Calculations on ordered InP₀.₅As₀.₂₅Sb₀.₂₅(112̄0) (space group P3m1) (4.3 Å thick film) with HSE06 yield a theoretical smallest direct gap of 2.416 eV.
With HSEsol+SOC, we obtain for Ca2BiF (space group P4/nmm) a theoretical smallest direct gap of 1.109 eV and a direction-averaged hole mass m_h (harmonic mean) of 0.256 m_e.
With HSE06, we obtain for the (010) surface of LiLa2NbO6 (space group P21/c) (5.8 Å film) a theoretical smallest direct gap of 4.731 eV.
Calculations on SbAsO₃ (space group P2₁/c) with TM yield a theoretical smallest direct gap of 3.648 eV.